[GGA-PBE] Sc2AlN3 (space group P-3m1, #164), with the lattice vectors of Sc2GaN3: mean NN distance = 2.204 Å, avg. NN distance at the Al site (6 neighbors) = 2.154 Å
[GGA-PBEsol] GaSbSeTe2, 2D sheet: mean NN distance = 2.806 Å, z_max − z_min of the atomic positions = 6.888 Å, unit cell dimension a = 3.946 Å, length of lattice vector b = 7.029 Å, avg. NN distance at the Ga site (6 neighbors) = 2.807 Å
[GGA-PBE] orthorhombic zinc germanium nitride, under uniaxial strain of +3% in the [010] direction, other dimensions fixed: mean NN distance = 1.939 Å, minimum first-shell distance around Zn = 2.081 Å, first-shell Zn bond distance (max.) = 2.113 Å
[GGA-PBE] Ge9Si7 (space group P3m1, #156), +1.5% (10-10) biaxial strain, out-of-plane dimension fixed: mean NN distance = 2.433 Å, minimum first-shell distance around Si = 2.382 Å, first-shell Si bond distance (max.) = 2.477 Å
[PBE+D3(BJ)] SnSSe (space group P2/m), +3% uniaxial strain along [001], other dimensions held: mean NN distance = 2.652 Å, minimum first-shell distance around Se = 2.713 Å, first-shell Se bond distance (max.) = 2.746 Å
[GGA-PBE] MnP-type WP (space group Pnma), +2.25% biaxial strain in the (001) plane, other dimensions held: mean NN distance = 2.495 Å, minimum first-shell distance around P = 2.495 Å, first-shell P bond distance (max.) = 2.921 Å
[GGA-PBE] Ru2PtNi (space group C2/m, #12), with the lattice vectors of Fe2PtNi: mean NN distance = 2.562 Å, avg. NN distance at the Ru site (12 neighbors) = 2.624 Å
[rev-vdW-DF2] VPt2S3Se3 (space group P3m1), on the lattice of SnPt2S3Se3: mean NN distance = 2.490 Å, avg. NN distance at the V site (6 neighbors) = 2.564 Å
[GGA-PBE] Mg6AlSn (space group P-6m2, #187), +2.25% (11-20) biaxial strain, out-of-plane dimension fixed: mean NN distance = 3.113 Å, minimum first-shell distance around Mg = 3.081 Å, first-shell Mg bond distance (max.) = 3.255 Å
[GGA-PBE] wurtzite SiGe (space group P63mc, #186), under uniaxial strain of -4.5% in the [11-20] direction, other dimensions fixed: mean NN distance = 2.369 Å, minimum first-shell distance around Si = 2.369 Å, first-shell Si bond distance (max.) = 2.414 Å
[GGA-PBE] scandium fluoride (space group Pnma, #62), with the lattice vectors of YF3: mean NN distance = 2.040 Å, avg. NN distance at the Sc site (8 neighbors) = 2.269 Å
[GGA-PBE] MgZnF4 (space group Cmmm, #65), sheared by +3% between the [010] and [001] axes: mean NN distance = 2.022 Å, minimum first-shell distance around F = 2.011 Å, first-shell F bond distance (max.) = 2.093 Å
[GGA-PBEsol] ZrMoN2 (space group P-3m1, #164), +1.5% (0001) biaxial strain, out-of-plane dimension fixed: mean NN distance = 2.225 Å, minimum first-shell distance around N = 2.201 Å, first-shell N bond distance (max.) = 2.297 Å
[r2SCAN meta-GGA] Sc2In2GaN5 (space group Cm, #8), sheared by +4.5% between the [100] and [010] axes: mean NN distance = 2.166 Å, minimum first-shell distance around Sc = 2.179 Å, first-shell Sc bond distance (max.) = 2.340 Å
[GGA-PBEsol] TiHfSiGe (space group Pmm2, #25), with the lattice vectors of TiTaSiGe: mean NN distance = 2.574 Å, avg. NN distance at the Hf site (12 neighbors) = 2.842 Å
[GGA-PBEsol] B2NP (space group P3m1, #156), under uniaxial strain of +1% in the [1-100] direction, other dimensions fixed: mean NN distance = 1.691 Å, minimum first-shell distance around P = 1.848 Å, first-shell P bond distance (max.) = 1.975 Å